First-principles data

dissociation of adsorbed CH3CCHCCH2 into adsorbed CH2CCHCCH2 and H on the Ni/Si-terminated NiSi(111) surface by r2SCAN+rVV10//rev-vdW-DF2 (remark: not checked against measurements) -> reaction energy (each species adsorbed separately) -0.21 eV
rutile TiO2 with 1 Zr for Ti in 8 formula units, (110) film at 0% biaxial strain, space group C2/m by r2SCAN+rVV10 (remark: not checked against measurements; for one orientation of the dopants) -> effective coordination number of Zr 6, largest displacement of Zr from its ideal site 0.00 Å, largest displacement of O from its ideal site 0.13 Å
ordered Hf0.5Zr0.5O2 (Pc, monoclinic), Rh substitutional on Hf (RhHf), ordered alloy, lowest-energy configuration for each charge state by HSE06 hybrid DFT (remark: the supercell may bias an open shell's anisotropy; not checked against measurements) -> lowest principal value of the elastic dipole (positive if it expands the crystal) (charge +1, Fermi level at the valence band top) -6.5 eV, middle principal value of the elastic dipole (positive if it expands the crystal) (charge +1, Fermi level at the valence band top) 1.2 eV, highest principal value of the elastic dipole (positive if it expands the crystal) (charge +1, Fermi level at the valence band top) 8.2 eV
clean Ir(111) surface, Cl atom (in Cl2In; bonded to In) of reacted InCl3 (split into Cl2In (on Ir) and Cl (on Ir)), 0.98 nm⁻² coverage by PBEsol ΔSCF on r2SCAN+rVV10 geometries (remark: its lab check passed, but had no case like this; other products may be lower; a charge-transfer final state, so the main line may lie higher) -> core-level Cl 2p3/2 binding energy (from the Fermi level, calibrated to one measured line) 197.90 eV
Al (Fm-3m), B step (close-packed, with a triangular microfacet) on the (111) surface, unreconstructed, one layer high, from the vicinal (331) surface with terraces 5.7 Å wide by DFT (PBEsol) (remark: rough, as it depends on the slab's thickness; such dipoles came out smaller than the few measured ones) -> step dipole moment per period (positive if it lowers the work function) 0.017 D
W in place of one Si atom 3.0 Å below the Co/Si-terminated CoSi(100) surface by rev-vdW-DF2 (remark: this method missed its lab check on pure metals; the clean slab may be magnetic) -> substitution energy (W taken from solid W, Si returned to solid Si) 2.04 eV
LuGa3 (Pm-3m) by r2SCAN meta-GGA (remark: not checked against measurements) -> ballistic conductance per area (across the (001) plane) 0.823 ×10¹⁵ S/m², ballistic conductance per area (across the (110) plane) 0.823 ×10¹⁵ S/m², ballistic conductance per area (across the (111) plane) 0.808 ×10¹⁵ S/m², ballistic conductance per area (mean over all planes) 0.823 ×10¹⁵ S/m²
a-InGaZnO4 (cooling rate 3 K/ps), O atom (bonded to 2 In and 2 Zn at 1.97 to 2.17 Å), no defects, quench #7 by HSE06 on r2SCAN geometries (remark: such values missed their lab check; a learned potential made the glass) -> quadrupole coupling C_Q of ¹⁷O 2.05 MHz
hexagonal close-packed elemental ruthenium, Ti–vacancy defect pair (TiRu–VRu), lowest-energy structure on the migration pathway by RPBE (remark: a rival form or path lies close; the same calculation in PBEsol missed its lab check) -> lowest principal value of the elastic dipole (positive if it expands the crystal) -5.0 eV, middle principal value of the elastic dipole (positive if it expands the crystal) -4.4 eV, highest principal value of the elastic dipole (positive if it expands the crystal) -1.2 eV
Se_ad on free-standing ML 2H-MoTe2 by HSE06 hybrid DFT (remark: a charge is only barely stable) -> most stable charge with Fermi level in mid gap 0.00 e, highest stable charge 0.00 e, lowest stable charge -1 e
gas-phase reaction AuBr → Au + Br by r2SCAN-D4//PBE0-D3(BJ) (remark: not checked against measurements) -> bond dissociation enthalpy at 298 K 266.6 kJ/mol
wolfram (W) (Im-3m, cubic), mixed 1/2⟨111⟩ dislocation (character angle 71°) with an F interstitial, dislocation with b = 1/2⟨111⟩ lying along ⟨111⟩ in the (110) slip plane, defect–image distance 8.2 Å along the line by r2SCAN on PBEsol geometries (remark: this method missed its lab check) -> binding energy to the dislocation (positive if they attract) 3.82 eV
Ta(OEt)5 adsorbed on α-cristobalite SiO2(101) with 4.9 single silanols per nm², non-dissociative adsorption, θ = 0.61 nm⁻² by ωB97M-V//r2SCAN+rVV10 (remark: the same calculation in r2SCAN+rVV10 missed its lab check; counts from the monomer, though the vapour can be largely dimers) -> adsorption energy (negative if bound) -1.60 eV
polar orthorhombic HfO2 (space group 29) with a cation-site Ce fraction of 6.25%, (001) layer under equibiaxial strain of +2%, one Hf30Ce2O64 special quasi-random cell, domain-wall-free switching with interchange of spacer and polar sublayers by HSE06 on r2SCAN+rVV10 geometries (remark: not checked against measurements; the path passes a structure below both polar states; may be too low, as this method's own top may lie elsewhere) -> switching barrier 10.9 meV per formula unit
monoclinic zirconium(IV) oxide (P21/c, monoclinic), vacancy–vacancy defect pair (VO–VO), charge -1, spin 1/2, on the O site with 4 Zr at a mean 2.21 Å and the O site with 4 Zr at a mean 2.21 Å, about Ci symmetry, nucleus: O with 3 Zr at 2.06 to 2.12 Å, 2.06 Å from the atom with the most spin, mean of 2 alike by HSE06 hybrid DFT -> principal ¹⁷O hyperfine value (smallest in size) -0.78 MHz, principal ¹⁷O hyperfine value (middle in size) 3.33 MHz, principal ¹⁷O hyperfine value (largest in size) 3.65 MHz, core-polarization part of the isotropic ¹⁷O hyperfine coupling -0.40 MHz
bare Co(0001) surface, ordered monolayer of the amine C4H11N (R-NH2 → RNH2*, R = butyl) by r2SCAN+rVV10 on rev-vdW-DF2 geometries (remark: not checked against measurements; a small difference, which magnifies errors) -> reaction energy per added molecule (on going from 3.81 to 4.76 per nm², negative if favourable) -0.6 eV, reaction energy per added molecule (on going from 4.76 to 5.44 per nm², negative if favourable) -0.6 eV